Simulation summary

KNaCu$_{2}$Se$_{2}$ (P$\bar{3}$m1, trigonal) by PBEsol (remark: without LO-TO splitting) → highest optical phonon frequency at Γ 207 cm^-1
TaPt (Pmma), +1% uniaxial strain along [001] by PBEsol → average volume per atom 16.0 Å³ per atom
In$_{2}$AlP$_{2}$N (P3m1, trigonal) by PBEsol → E$_{form}$ -0.07 eV atom⁻¹
chalcopyrite cadmium silicon arsenide by PET-MAD-S 1.6 (machine-learned potential) → average volume per atom 24.0 Å³ per atom